formula, space group, case, theory, remark, result
ordered Ta0.5Nb0.5C, No. 187, -, LDA (VWN), -, calculated band gap 0.00 eV
WO2, -, sheet, PET-MAD-S 1.6+D3(BJ) (machine-learned potential), -, mean in-plane Young's modulus of the sheet 232.6 N/m
KScTi2O6 (potassium scandium titanium oxide), No. 121, -, PBE0, -, calculated band gap 4.25 eV
Y4Fe3B6 (yttrium iron boride), No. 166, -, GGA-PBE, -, lattice constant a 5.330 Å; lattice constant c 21.86 Å
ordered GaTe0.75S0.25, No. 156, -, PBE+D3(BJ), -, bulk modulus 29 GPa
TiNbNi4Al2, R-3m, -, r²SCAN, -, calculated band gap 0.00 eV
ordered InTe0.5Se0.5, No. 160, -, PET-OMat-S+D3(BJ) (machine-learned potential), -, lowest optical phonon at the zone centre (negative if imaginary) 33.40 cm⁻¹
AgCuAl2Se4 (silver copper aluminum selenide), No. 82, -, GGA-PBEsol, -, hole mass (harmonic mean over directions) 0.346 m_e; shear modulus (Hill average) 23.19 GPa; Young's modulus (Hill average) 62.42 GPa; elastic constant C11 87.78 GPa; elastic constant C12 56.97 GPa
Ag-Cu-Al compound AgCuAl2, No. 10, -, GGA-PBE, -, shortest distance from Cu to its first shell of neighbours 2.699 Å; longest distance from Cu to its first shell of neighbours 2.899 Å
ordered Mo0.5W0.5S2, No. 12, "ε_biax = +1% in the (100) plane, all other strains zero", GFN1-xTB (tight binding), -, hole mass (harmonic mean over directions) 1.003 m_e
TaMoN (tantalum molybdenum nitride), No. 129, "ε_biax = -2.25% in the (110) plane, all other strains zero", r²SCAN, -, mean distance to the nearest neighbour 2.154 Å; shortest distance from Ta to its first shell of neighbours 2.156 Å; longest distance from Ta to its first shell of neighbours 2.213 Å
Ta2O5 (tantalum oxide), No. 65, +0.8% biaxial strain parallel to (001), GGA-PBEsol, without LO-TO splitting, highest zone-center phonon 814 cm⁻¹